With rev-vdW-DF2, we obtain for the band of the O-H stretch of OH bonded to Hf and Si (one mode per cell) at the reacting site before the step Hf-O-H* + InMe3 → Hf-O-InMe2* + CH4 (earlier: HfCl4 binds at O-H and loses Cl as HCl, then H2O replaces the grafted group's Cl with OH, releasing HCl (three times)) on α-cristobalite SiO2(101) with 4.9 single silanols per nm² (1.6 nm² cell) a mean length of the stretching bonds of 0.979 Å.
With rev-vdW-DF2, we obtain for the band of the antisymmetric N-C stretch of CH3 bonded to N (mixed with the rock of CH3 bonded to N; one mode per cell) at the reacting site after the step SiMe3(NMe2) → SiMe3* + NMe2* on bare (0001) surface of β-Si3N4 (1.5 nm² supercell) (remark: the product may have lower forms) a mean length of the stretching bonds of 1.458 Å.
Calculations on the band of the symmetric N-C stretch of CH3 bonded to N (the lower in wavenumber of 2 such; one mode per cell) at the reacting site after the step SiMe2(NMe2)2 → SiMe2(NMe2)* + NMe2* on HfO2(-111) (monoclinic, clean surface) (1.3 nm² supercell) with DFT (PBEsol) (remark: the product may have lower forms) yield a mean length of the stretching bonds of 1.472 Å.